HfCuSn in P63mc, Ti substituting for Hf, 1 in 12 by r2SCAN → substitutional energy 0.18 eV
SrCaPI in R3m by LDA → computed max. energy gap near E$_F$ 1.563 eV, computed E$_{LUMO}$ − E$_{HOMO}$ 1.563 eV
MgZrGa2 in P4/mmm, neutral Zr-on-Mg antisite, 32-atom cell, from the pure elements by MACE-MPA-0 (machine-learned potential) → defect formation energy 0.10 eV
CoIn in P6/mmm, (10-11) surface, 10.4 Å film by PBEsol → WF 4.24 eV
yttrium silver selenide YAgSe$_2$ in P-3m1, (11-20)-oriented surface, 8.0 Å slab by HSE06 → mean distance to the closest neighbouring atom 2.659 Å, vertical distance between the film's topmost and bottommost nuclei 6.629 Å, smallest interatomic separation 2.574 Å
Ca-Pd-Zn compound Ca$_3$PdZn$_8$ in C2/m, Na dopant on a Ca site (16-fold site), 1 in every 9 substituted by r2SCAN+SOC → average DOS within approximately ±0.4 eV of the Fermi level 0.387 states/eV per atom
Fe-Ni compound FeNi$_5$ in Cmmm, (0 1 0)-oriented surface, 5.2 Å slab by PBEsol+DMFT → maximum long-time d-shell magnetic moment in the paramagnetic phase 2.417 Bohr magnetons, maximum short-time (τ = 0) d-shell moment 2.669 Bohr magnetons
Ti$_4$CrCN$_4$ in C2/m, neutral Ti vacancy (next to 2 C and 4 N), 30-atom simulation cell by HSE06 (remark: not the ground state) → degree of spin polarisation around E$_F$ -9.29 %, net μ$_{spin}$ per cell 6.625 Bohr magnetons, largest atomic spin magnetic moment 2.514 Bohr magnetons
AuAg2Sn in I-4m2, (100) surface, 8.6 Å film by HISS (remark: doubtful: it includes the strain energy of another functional's geometry) → γ$_{surf}$ 0.75 J m⁻²
YZnRhGe2 in I-4m2, (100) surface, 4.0 Å film by HSE06 → computed E$_g$ 0.00 eV
lanthanum lead antimonide La$_5$Pb$_3$Sb in P6$_3$/mcm, neutral Sb vacancy, 36-atom simulation cell by PBEsol → average DOS within approximately ±0.4 eV of the Fermi level 1.000 states/eV per atom
wurtz-stannite Cu$_2$CdSiS$_4$, Fe dopant on a Si site, 1 in every 4 substituted by optB88-vdW → computed E$_{LUMO}$ − E$_{HOMO}$ 0.000 eV
Mg-Y-Zn compound MgY$_2$Zn$_3$ in P-3m1, La dopant on an Y site (site 3 of 3), 1 in every 12 substituted by HSE06 → average DOS within approximately ±0.4 eV of the Fermi level 0.417 states/eV per atom
hafnium titanium indium carbide Hf$_2$TiInC in P2/m, Cd dopant on an In site, 1 in every 6 substituted by r2SCAN → average DOS within approximately ±0.4 eV of the Fermi level 0.599 states/eV per atom
W$_4$Se$_3$Te$_5$ in P3m1 by HSE06 → computed max. energy gap near E$_F$ 1.157 eV, computed E$_{LUMO}$ − E$_{HOMO}$ 1.157 eV
montebrasite (LiHAlPO5), antimony substitutional on phosphorus, 1/4 substitution by HSE06 → computed max. energy gap near E$_F$ 5.740 eV, computed E$_{LUMO}$ − E$_{HOMO}$ 5.740 eV